DFT results

## α-cristobalite SiO2(101) with 4.9 single silanols per nm², band of the Si-O stretch of OH bonded to Si (mixed with the motion of the slab's own bonds; 2 modes per cell) at the reacting site before the step O-HfI3* + H2S → O-HfI2(SH)* + HI (earlier: HfI4 binds at O-H and loses I as HI), 1.6 nm² cell
PBEsol results
average length of the bonds undergoing the stretching vibration: 1.625 Å

## a-InGaZnO4 with 6.9 surface OH sites per nm², band of the O-H stretch of OH bonded to Ga (one mode per cell) at the reacting site after the step O-SiH2(NEt2)* + H2O → O-SiH2(OH)* + HNEt2 (earlier: SiH2(NEt2)2 binds at O-H and loses NEt2 as HNEt2), A_cell = 1.2 nm²
PBEsol results
remark: one small patch, and a learned potential made the glass; the product may have lower forms
average length of the bonds undergoing the stretching vibration: 0.972 Å

## hydroxylated monoclinic HfO2(-111), with 2.3 terminal OH and 2.3 bridging OH per nm², band of the C-F stretch of CF bonded to C and two F (one mode per cell) at the reacting site after the step OH* + CF3COOH → O2CCF3* + H2O, 1.3 nm² cell
rev-vdW-DF2 results
remark: the product may have lower forms
average length of the bonds undergoing the stretching vibration: 1.348 Å

## otherwise hydrogen-saturated 2×1 silicon (001) surface, band of the antisymmetric Ge-H stretch of GeH2 bonded to two Ge (one mode per cell) at the reacting site after the step Ge2H6(g) → Ge2H5* + H* (at the two atoms of one dimer (bare Si and bare Ge)), A_cell = 2.4 nm²
PBEsol results
remark: the product may have lower forms
average length of the bonds undergoing the stretching vibration: 1.540 Å

## uncovered (110) face of molybdenum, band of the antisymmetric C-H stretch of CH3 bonded to three Mo (the higher in wavenumber of 2 such; one mode per cell) at the reacting site after the step NMe2* → NMe* + CH3* (earlier: NMe2 is adsorbed alone), A_cell = 1.1 nm²
rev-vdW-DF2 results
remark: the product may have lower forms
average length of the bonds undergoing the stretching vibration: 1.123 Å

## β-Si3N4(0001) with 6.0 NH2/nm² and 6.0 NH/nm², band of the Si-N stretch of NH2 bonded to Si (2 modes per cell) at the reacting site before the step N-H* + SiMe2(NMe2)2 → N-SiMe2(NMe2)* + HNMe2, A_cell = 1.5 nm²
rev-vdW-DF2 results
average length of the bonds undergoing the stretching vibration: 1.741 Å